DFT results

DFT (r2SCAN) run on K2CdPb in No. 63 finished: mean Bader basin volume (K) = 26.8 Å³, mean Bader basin volume (Cd) = 41.5 Å³, mean Bader basin volume (Pb) = 60.0 Å³
DFT (r2SCAN) run on CaNi2P2 in No. 139 finished: mean Bader basin volume (Ca) = 11.9 Å³, mean Bader basin volume (Ni) = 12.0 Å³, mean Bader basin volume (P) = 17.3 Å³
r2SCAN+rVV10 run on Na2PbInCl5 in No. 36 finished: mean Bader basin volume (Na) = 9.7 Å³, mean Bader basin volume (Pb) = 23.6 Å³, mean Bader basin volume (In) = 35.5 Å³, mean Bader basin volume (Cl) = 34.9 Å³
DFT (r2SCAN) run on ScMgAu6 in No. 12 finished: mean Bader basin volume (Sc) = 10.2 Å³, mean Bader basin volume (Mg) = 5.7 Å³, mean Bader basin volume (Au) = 20.9 Å³
r2SCAN+U run on Sr2Ti2O5 in No. 65 finished: mean Bader basin volume (Sr) = 16.0 Å³, mean Bader basin volume (Ti) = 10.3 Å³, mean Bader basin volume (O) = 13.3 Å³
r2SCAN+U run on AgNi(SO4)2 in C2/m finished: mean Bader basin volume (Ag) = 15.7 Å³, mean Bader basin volume (Ni) = 8.7 Å³, mean Bader basin volume (S) = 3.5 Å³, mean Bader basin volume (O) = 14.0 Å³
DFT (r2SCAN) run on SrZrIr2Al in No. 119 finished: mean Bader basin volume (Sr) = 17.9 Å³, mean Bader basin volume (Zr) = 14.8 Å³, mean Bader basin volume (Ir) = 31.8 Å³, mean Bader basin volume (Al) = 8.6 Å³
DFT (r2SCAN) run on Fr2K(CO3)2 in No. 12 finished: mean Bader basin volume (Fr) = 38.6 Å³, mean Bader basin volume (K) = 19.4 Å³, mean Bader basin volume (C) = 3.1 Å³, mean Bader basin volume (O) = 17.4 Å³
r2SCAN+rVV10 run on C4H4BaO6 (barium tartrate) in No. 14 finished: mean Bader basin volume (Ba) = 23.5 Å³, mean Bader basin volume (H) = 3.6 Å³, mean Bader basin volume (C) = 5.3 Å³, mean Bader basin volume (O) = 15.0 Å³
r2SCAN+rVV10 run on C7H5NO5 in No. 2 finished: mean Bader basin volume (C) = 9.0 Å³, mean Bader basin volume (H) = 3.9 Å³, mean Bader basin volume (O) = 15.8 Å³, mean Bader basin volume (N) = 6.7 Å³
r2SCAN+rVV10 run on KSr2SbCl8 in No. 10 finished: mean Bader basin volume (K) = 20.8 Å³, mean Bader basin volume (Sr) = 19.3 Å³, mean Bader basin volume (Sb) = 18.6 Å³, mean Bader basin volume (Cl) = 35.7 Å³
DFT (r2SCAN) run on La3ZnAl3 in No. 12 finished: mean Bader basin volume (La) = 26.8 Å³, mean Bader basin volume (Zn) = 24.5 Å³, mean Bader basin volume (Al) = 27.4 Å³
DFT (r2SCAN) run on SrCdAsH in No. 186 finished: mean Bader basin volume (Sr) = 20.0 Å³, mean Bader basin volume (Cd) = 23.3 Å³, mean Bader basin volume (As) = 34.4 Å³, mean Bader basin volume (H) = 11.1 Å³
DFT (r2SCAN) run on Y3Ni2PtIn3 in P-62m finished: mean Bader basin volume (Y) = 16.0 Å³, mean Bader basin volume (Ni) = 22.4 Å³, mean Bader basin volume (Pt) = 25.0 Å³, mean Bader basin volume (In) = 23.0 Å³
DFT (r2SCAN) run on EuFe2P2 in I4/mmm finished: mean Bader basin volume (Eu) = 18.9 Å³, mean Bader basin volume (Fe) = 11.5 Å³, mean Bader basin volume (P) = 20.5 Å³
DFT (r2SCAN) run on Ba3MgAu in No. 12 finished: mean Bader basin volume (Ba) = 42.1 Å³, mean Bader basin volume (Mg) = 57.1 Å³, mean Bader basin volume (Au) = 41.5 Å³